Computed values

formula & symmetry & functional & result \\
\hline
monoclinic Ga2AgSi2AsP4 & C2 & r2SCAN & formation enthalpy -0.3 eV per atom \\
orthorhombic Ba2GeTe & Cmcm & r2SCAN+rVV10 & formation enthalpy -1.4 eV per atom \\
rhombohedral ordered Ga0.2Al0.8N & R3m & HSE06 & volume 11 Å³/atom \\
tetragonal SnAuNi4Y5Sb4 & I-4 & r2SCAN & net magnetization 0.0 μB per atom \\